DFT results

compound, space group, case, functional, density of electronic states g(E) within roughly 0.4 eV on either side of the Fermi level [states/eV per atom]
ZrZn4Sb2As2, P4/mmm, "Hf_Zr, 1 out of 4", PBEsol, 0.293